{"compound": "CrAu6In", "space_group": "P4/mmm", "system": "spins alternating (100) planes", "method": "r²SCAN-L", "remark": "doubtful: it includes the strain energy of another functional's geometry", "energy referenced to the state obtained from a ferromagnetic (FM) initial guess [meV per Cr atom]": 24.51}
{"compound": "Cr5Al2CN2", "space_group": "R-3m", "system": "without spin polarization", "method": "HSE06 hybrid DFT", "remark": "doubtful: it includes the strain energy of another functional's geometry", "energy referenced to the state obtained from a ferromagnetic (FM) initial guess [meV per Cr atom]": 894.1}
{"compound": "CrHfF6", "space_group": "I4/mmm", "system": "AFM, alternating (001) planes", "method": "HSE06 hybrid DFT", "remark": "doubtful: it includes the strain energy of another functional's geometry", "energy referenced to the state obtained from a ferromagnetic (FM) initial guess [meV per Cr atom]": -4.59}
{"compound": "TlCrO2Cl2", "space_group": "Pmm2", "system": "no spin", "method": "r²SCAN+rVV10", "remark": "doubtful", "energy referenced to the state obtained from a ferromagnetic (FM) initial guess [meV per Cr atom]": 1521}